Calculated properties

We ran r2SCAN ΔSCF on r2SCAN+rVV10 geometries on a Cl atom (bonded to Ta; Cl-Ta 2.32 Å) of intact adsorbed TaCl5 on bare monoclinic HfO2(-111) (coverage 0.76 per nm²) (remark: not checked against measurements) and found that its core-level Cl 2p3/2 binding-energy shift (relative to Cl bonded to Ta in gaseous TaCl5, a mean over 5 such atoms) is -2.18 eV, its initial-state part of the Cl 2p3/2 shift (relative to Cl bonded to Ta in gaseous TaCl5, a mean over 5 such atoms) is -1.12 eV and its final-state (screening) part of the Cl 2p3/2 shift (relative to Cl bonded to Ta in gaseous TaCl5, a mean over 5 such atoms) is -1.06 eV.

We ran PBEsol ΔSCF on r2SCAN+rVV10 geometries on a Cl atom (bonded to Si; Cl-Si 2.09 Å; one of 2 alike) of intact adsorbed Si2Cl6 on bare GaN(10-10) (coverage 1.01 per nm²) (remark: not checked against measurements; partly dissociated, with a bond stretched by over 18%; at best metastable, as a reacted form is lower) and found that its core-level Cl 2p3/2 binding-energy shift (relative to Cl bonded to Si in gaseous Si2Cl6) is -1.82 eV.